Computed values

PBE-D3 run on CAN-SiGeO4 with 12 bridging CF2 groups finished: bulk modulus under hydrostatic strain = 36.4 GPa, static permittivity = 3.91, density = 2.56 g cm⁻³